DFT results

Calculations on Y8RhPd2 (C2/m) with r2SCAN meta-GGA yield an average Bader volume of Y of 21.0 Å3, an average Bader volume of Rh of 43.2 Å3 and an average Bader volume of Pd of 38.7 Å3.
With r2SCAN meta-GGA, we obtain for BaSr2Au4 (I-42d) an average Bader volume of Ba of 27.7 Å3, an average Bader volume of Sr of 19.0 Å3 and an average Bader volume of Au of 35.5 Å3.
With r2SCAN meta-GGA, we obtain for orthorhombic WRuB (Pnma) an average Bader volume of W of 13.3 Å3, an average Bader volume of Ru of 13.9 Å3 and an average Bader volume of B of 7.8 Å3.
Calculations on SrNb4O8 (Cm) with r2SCAN meta-GGA yield an average Bader volume of Sr of 15.3 Å3, an average Bader volume of Nb of 12.1 Å3 and an average Bader volume of O of 12.6 Å3.
With r2SCAN meta-GGA, we obtain for Zn2SiO4-V (Imma) an average Bader volume of Zn of 8.4 Å3, an average Bader volume of Si of 2.9 Å3 and an average Bader volume of O of 12.4 Å3.
Calculations on monoclinic Ni2Te3Se (C2/m) with r²SCAN+rVV10 yield an average Bader volume of Ni of 12.0 Å3, an average Bader volume of Te of 27.0 Å3 and an average Bader volume of Se of 24.0 Å3.
Calculations on SrFeOSe (Cmc21) with r2SCAN meta-GGA yield an average Bader volume of Sr of 18.6 Å3, an average Bader volume of Fe of 13.7 Å3, an average Bader volume of O of 15.4 Å3 and an average Bader volume of Se of 35.8 Å3.
With r2SCAN meta-GGA, we obtain for tetragonal MgHfPd2Cu2Al2 (P-4m2) an average Bader volume of Mg of 5.4 Å3, an average Bader volume of Hf of 12.9 Å3, an average Bader volume of Pd of 23.8 Å3, an average Bader volume of Cu of 17.1 Å3 and an average Bader volume of Al of 10.4 Å3.
Calculations on triclinic C18H14I2N2O2 (P-1) with r²SCAN+rVV10 yield an average Bader volume of C of 10.6 Å3, an average Bader volume of H of 5.6 Å3, an average Bader volume of O of 16.9 Å3, an average Bader volume of N of 15.5 Å3 and an average Bader volume of I of 44.1 Å3.
With r2SCAN meta-GGA, we obtain for tetragonal Sr2Pd3AuSi4 (P-4m2) an average Bader volume of Sr of 17.2 Å3, an average Bader volume of Pd of 20.3 Å3, an average Bader volume of Au of 23.1 Å3 and an average Bader volume of Si of 17.3 Å3.
With r2SCAN meta-GGA, we obtain for Hf3Cu4Si4 (Immm) an average Bader volume of Hf of 14.0 Å3, an average Bader volume of Cu of 14.1 Å3 and an average Bader volume of Si of 16.1 Å3.
With r2SCAN meta-GGA, we obtain for Dy2O3 (Ia-3) an average Bader volume of Dy of 14.0 Å3 and an average Bader volume of O of 15.4 Å3.
Calculations on monoclinic SrAs2 (P2_1/c) with r²SCAN+rVV10 yield an average Bader volume of Sr of 20.0 Å3 and an average Bader volume of As of 30.8 Å3.
With r²SCAN+rVV10, we obtain for Hg2AsCl2 (C2/m) an average Bader volume of Hg of 24.8 Å3, an average Bader volume of As of 22.2 Å3 and an average Bader volume of Cl of 27.4 Å3.
With r2SCAN meta-GGA, we obtain for rhombohedral SrCa8Ag6 (R-3) an average Bader volume of Sr of 22.9 Å3, an average Bader volume of Ca of 18.4 Å3 and an average Bader volume of Ag of 47.7 Å3.
With r2SCAN meta-GGA, we obtain for rhombohedral Ba4SrH10 (R-3m) an average Bader volume of Ba of 29.2 Å3, an average Bader volume of Sr of 21.1 Å3 and an average Bader volume of H of 16.2 Å3.
Calculations on tetragonal Rh2CuSi (P4/mmm) with r2SCAN meta-GGA yield an average Bader volume of Rh of 15.4 Å3, an average Bader volume of Cu of 11.0 Å3 and an average Bader volume of Si of 8.6 Å3.
With r2SCAN meta-GGA, we obtain for Sr3Ni4Ge4 (Immm) an average Bader volume of Sr of 18.2 Å3, an average Bader volume of Ni of 17.8 Å3 and an average Bader volume of Ge of 22.9 Å3.
Calculations on SnTeSe3 (P63mc) with r²SCAN+rVV10 yield an average Bader volume of Sn of 23.7 Å3, an average Bader volume of Te of 23.3 Å3 and an average Bader volume of Se of 30.2 Å3.
Calculations on tetragonal C10H6CuN4NiS4 (P4_2/mmc) with r²SCAN+rVV10 yield an average Bader volume of Cu of 10.9 Å3, an average Bader volume of Ni of 15.9 Å3, an average Bader volume of C of 10.5 Å3, an average Bader volume of N of 12.0 Å3, an average Bader volume of H of 6.1 Å3 and an average Bader volume of S of 27.0 Å3.
Calculations on orthorhombic Sr2IrO3 (Immm) with r2SCAN meta-GGA yield an average Bader volume of Sr of 16.2 Å3, an average Bader volume of Ir of 18.4 Å3 and an average Bader volume of O of 13.3 Å3.
Calculations on rhombohedral Cs4GeSb2Cl12 (R-3m) with r²SCAN+rVV10 yield an average Bader volume of Cs of 38.3 Å3, an average Bader volume of Ge of 15.1 Å3, an average Bader volume of Sb of 18.3 Å3 and an average Bader volume of Cl of 32.4 Å3.
Calculations on TaPt2Zn2 (Cmmm) with r2SCAN meta-GGA yield an average Bader volume of Ta of 13.1 Å3, an average Bader volume of Pt of 19.2 Å3 and an average Bader volume of Zn of 11.6 Å3.
With r2SCAN meta-GGA, we obtain for trigonal BaCaPt2Zn2 (P-3m1) an average Bader volume of Ba of 27.2 Å3, an average Bader volume of Ca of 13.1 Å3, an average Bader volume of Pt of 31.2 Å3 and an average Bader volume of Zn of 17.9 Å3.